ZnNi2Hf in Fm-3m by r²SCAN -> states at the Fermi level 0.58 per eV per atom
Fe3Ni4Rh in Pmma by r²SCAN -> states at the Fermi level 0.66 per eV per atom
Rh7La3B2 in I4/mmm by r²SCAN -> states at the Fermi level 0.68 per eV per atom
FePt12Cu3 in P4/mmm by r²SCAN -> states at the Fermi level 0.87 per eV per atom
Pt6Rh2Nb in C2/m by r²SCAN -> states at the Fermi level 1.06 per eV per atom
Sc7SbS5 in Cmcm by r²SCAN -> states at the Fermi level 0.64 per eV per atom
Hf5Si4 in P41212 by r²SCAN -> states at the Fermi level 0.51 per eV per atom
La2FeAgN in P4/mmm by r²SCAN -> states at the Fermi level 0.67 per eV per atom
Ag8BaSe6 in R-3 by r2SCAN+rVV10 -> states at the Fermi level 0.72 per eV per atom
Ga3PdIr2 in P4/mmm by r²SCAN -> states at the Fermi level 0.21 per eV per atom
YB2C2 in I4/mcm by r²SCAN -> states at the Fermi level 0.15 per eV per atom
Ga3Ni7 in C2/m by r²SCAN -> states at the Fermi level 0.49 per eV per atom
InV2Nb in P4/mmm by r²SCAN -> states at the Fermi level 0.44 per eV per atom
Zn4CuPt3 in I4/mmm by r²SCAN -> states at the Fermi level 0.23 per eV per atom
Sn3TiLa in P63/mmc by r²SCAN -> states at the Fermi level 0.29 per eV per atom
AlCuNiHf in F-43m by r²SCAN -> states at the Fermi level 0.38 per eV per atom
Al3Ir2CoZrHf2 in Amm2 by r²SCAN -> states at the Fermi level 0.48 per eV per atom
TiSe2 in R-3m by r2SCAN+rVV10 -> states at the Fermi level 0.18 per eV per atom
Ni2MgPr2 in P4/mbm by r²SCAN -> states at the Fermi level 0.66 per eV per atom
Zn4Pt5Nb in P4/mmm by r²SCAN -> states at the Fermi level 0.30 per eV per atom
Sr2Pd8P in Amm2 by r²SCAN -> states at the Fermi level 0.43 per eV per atom
Y4ScRh5 in P4/mmm by r²SCAN -> states at the Fermi level 0.41 per eV per atom
Au2Ag3Sr8 in Cmmm by r²SCAN -> states at the Fermi level 0.85 per eV per atom
Y2Cu3In in Fmmm by r²SCAN -> states at the Fermi level 0.73 per eV per atom